Computed values

monoclinic La₂Zn₃Hg₃Si₂ (lanthanum zinc mercury silicide) (C2, No. 5) was studied in r²SCAN+SOC, where its volume per atom equals 20.9 Å^3/atom.
orthorhombic Rh-Zn compound Rh₃Zn (Pmmm, No. 47) was studied in HISS, where its calculated energy gap equals 0.00 eV.
monoclinic Ca₂HfTaN₄ (calcium hafnium tantalum nitride) (P2/m, No. 10) was studied in DFT-PBEsol, where its bulk modulus B equals 197 GPa.
Within N12, cubic Ag-Sn compound Ag₇Sn (Fm3̄m, No. 225) (remark: without LO-TO splitting) is found to have a highest-frequency Γ mode without LO–TO splitting of 166 cm⁻¹.